DFT results

aqueous-phase hydrolysis of the Si-N linkage by water in the Si(CH3)(NH2)2-NHSiH3 cluster representing SiCN, 3 additional explicit water molecules, pure water, associative mechanism; r²SCAN-D4/SMD//B3LYP-D4 (remark: this method missed its lab check; ωB97M-V's Si-N barriers are far below those from measured etch rates); Gibbs energy barrier at 25 °C (largest rise from the reactants or any minimum reached first): 65.7 kJ/mol; log10 of the Eyring rate per bond in s⁻¹ (25 °C, in pure water): 1.3
aqueous-phase B–O cleavage of the borosilicate glass model B(OH)2–OSi(OH)3 by the H3PO4/H3O⁺ combination, associative mechanism, 3 additional explicit waters, preformed etchant complex at 1 mol/L; ωB97M-V/SMD//B3LYP-D4 (remark: this method missed its lab check); Gibbs energy barrier at 25 °C (largest rise from the reactants or any minimum reached first): 54.9 kJ/mol; log10 of the Eyring rate per bond in s⁻¹ (25 °C, 1 mol/L of preassociated etchant): 3.2
the aqueous cleavage of the Si-C bond of Si(OH)3-C(SiH3)3 (a cluster model of SiC or SiCO) by acid hydrolysis with H3O⁺, 3 further explicit waters, etchant at 1 mol/L, associative path; PBE0-D3(BJ)/SMD//B3LYP-D4 (remark: this method missed its lab check; probably too high, as the hydronium must stay beside the bond); Gibbs energy barrier at 25 °C (largest rise from the reactants or any minimum reached first): 169.0 kJ/mol; log10 of the Eyring rate per bond in s⁻¹ (25 °C, 1 mol/L of etchant): -16.8
the aqueous cleavage of the Si-O bond of SiF2-O in the ring SiF2O(SiH2O)2 (a cluster model of strained SiO2) by water, 3 further explicit waters, in pure water, an alternative to the lowest path found, associative path; ωB97M-V/C-PCM//B3LYP-D4 (remark: this method missed its lab check); Gibbs energy barrier at 25 °C (largest rise from the reactants or any minimum reached first): 44.2 kJ/mol
the aqueous cleavage of the Si-Cl bond of SiCl3-Cl by acid hydrolysis with H3O⁺, 3 further explicit waters, etchant at 1 mol/L, an alternative to the lowest path found, associative path; r²SCAN-D4/SMD//B3LYP-D4 (remark: this method missed its lab check; probably too high, as the hydronium must stay beside the bond); Gibbs energy barrier at 25 °C (largest rise from the reactants or any minimum reached first): 87.3 kJ/mol
aqueous cleavage of the Si-O bond of Si(CH2Cl)(OH)2-OSiH3 (a cluster model of a low-k film or a silane's monolayer) by OH⁻, 3 added explicit waters, c(etchant) = 1 mol/L, along the associative path; DLPNO-CCSD(T)/CBS//B3LYP-D4 plus ωB97M-V/SMD solvation (remark: this method missed its lab check); Gibbs energy barrier at 25 °C (largest rise from the reactants or any minimum reached first): 56.1 kJ/mol; log10 of the Eyring rate per bond in s⁻¹ (25 °C, 1 mol/L of etchant): 3.0
breaking of the silicon-silicon bond in SiH(SiH3)2-SiH3 (a molecular model of silicon) by the H2F3⁻ ion in water, with 3 extra explicit water molecules and 1 M etchant, via a direct route with no adduct, other than the lowest route identified; LC-ωPBE-D3(BJ)/SMD//B3LYP-D4 (remark: this method missed its lab check); Gibbs energy barrier at 25 °C (largest rise from the reactants or any minimum reached first): 129.3 kJ/mol
aqueous cleavage of the Ga-O bond of Ga(OH)2(H2O)-OZn(OH)(H2O)2 (a cluster model of an oxide of In, Ga, Zn or Sn, such as IGZO or ITO) by HF2⁻, pathway with the entering group first bound to the metal, at 1 M etchant with 3 more explicit waters; PBE0-D3(BJ)/SMD//B3LYP-D4 (remark: this method missed its lab check; the metal has fewer neighbors than in many solids, so may react far more easily than its film; the metal may hold too few waters; ωB97M-V's barriers on metals are below measured ones; forms with a further bridge, which can be much lower, were left out); Gibbs energy barrier at 25 °C (largest rise from the reactants or any minimum reached first, even off the path): 25.1 kJ/mol; log10 of the Eyring rate per bond in s⁻¹ (25 °C, 1 mol/L of etchant): 8.4
aqueous cleavage of the Si-N bond of Si(OH)3-NHSiH3 (a cluster model of silicon nitride) by NH2OH (by its O), 3 added explicit waters, c(etchant) = 1 mol/L, along the associative path; r²SCAN-D4/SMD//B3LYP-D4 (remark: this method missed its lab check; ωB97M-V's Si-N barriers are far below those from measured etch rates); Gibbs energy barrier at 25 °C (largest rise from the reactants or any minimum reached first): 68.7 kJ/mol; log10 of the Eyring rate per bond in s⁻¹ (25 °C, 1 mol/L of etchant): 0.8
aqueous SiH2F-H + OH⁻ reaction (Si-H bond broken), 3 added explicit waters, c(etchant) = 1 mol/L, along the associative path; LC-ωPBE-D3(BJ)/SMD//B3LYP-D4 (remark: this method missed its lab check); Gibbs energy barrier at 25 °C (largest rise from the reactants or any minimum reached first): 59.9 kJ/mol; log10 of the Eyring rate per bond in s⁻¹ (25 °C, 1 mol/L of etchant): 2.3
the aqueous cleavage of the Si-H bond of Si(GeH3)2F-H (a cluster model of SiGe) by HF2⁻, 3 further explicit waters, etchant at 1 mol/L, an alternative to the lowest path found, associative path; ωB97M-V/SMD//B3LYP-D4 (remark: this method missed its lab check; rough, as a constrained structure stands in for a saddle); Gibbs energy barrier at 25 °C (largest rise from the reactants or any minimum reached first): 61.3 kJ/mol
HF2⁻ attack on a Ge(SiH3)3-SiH3 cluster representing SiGe with Ge–Si bond rupture in aqueous medium, extra explicit H2O: 3, etchant: 1 mol/L, pathway: direct, no adduct; PBE0-D3(BJ)/SMD//B3LYP-D4 (remark: this method missed its lab check; ωB97M-V's barriers for Ge and SiGe are far above those from measured etch rates); Gibbs energy barrier at 25 °C (largest rise from the reactants or any minimum reached first): 187.3 kJ/mol; log10 of the Eyring rate per bond in s⁻¹ (25 °C, 1 mol/L of etchant): -20.0
the aqueous cleavage of the Si-N bond of Si(CH3)(OH)2-NHSiH3 (a cluster model of SiCN) by OH⁻, 3 further explicit waters, etchant at 1 mol/L, associative path; LC-ωPBE-D3(BJ)/SMD//B3LYP-D4 (remark: this method missed its lab check; ωB97M-V's Si-N barriers are far below those from measured etch rates); Gibbs energy barrier at 25 °C (largest rise from the reactants or any minimum reached first): 71.9 kJ/mol; log10 of the Eyring rate per bond in s⁻¹ (25 °C, 1 mol/L of etchant): 0.2
water-induced Ge–H bond scission in the Ge(GeH3)(OH)2–H cluster model of Ge in aqueous media, neat H₂O, 3 added explicit H₂O, direct route other than the lowest-lying one located, no intermediate adduct; ωB97M-V/SMD//B3LYP-D4 (remark: this method missed its lab check; ωB97M-V's barriers for Ge and SiGe are far above those from measured etch rates); Gibbs energy barrier at 25 °C (largest rise from the reactants or any minimum reached first): 152.9 kJ/mol
aqueous cleavage of the Si-Si bond of SiH2(OH)-SiH2PH2 (a cluster model of phosphorus-doped silicon) by water, model with 3 extra explicit waters, reacting directly in pure water without forming an adduct; ωB97M-V/C-PCM//B3LYP-D4 (remark: this method missed its lab check); Gibbs energy barrier at 25 °C (largest rise from the reactants or any minimum reached first): 112.0 kJ/mol; log10 of the Eyring rate per bond in s⁻¹ (25 °C, in pure water): -6.8
the aqueous cleavage of the Si-H bond of Si(SiH3)(CH3)(OH)-H (a cluster model of silicon with carbon) by HF2⁻, 3 further explicit waters, etchant at 1 mol/L, associative path; ωB97M-V/SMD//B3LYP-D4 (remark: this method missed its lab check); Gibbs energy barrier at 25 °C (largest rise from the reactants or any minimum reached first): 60.1 kJ/mol; log10 of the Eyring rate per bond in s⁻¹ (25 °C, 1 mol/L of etchant): 2.3; log10 of the second-order Eyring rate constant per bond in L mol⁻¹ s⁻¹ (25 °C, dilute limit): 2.3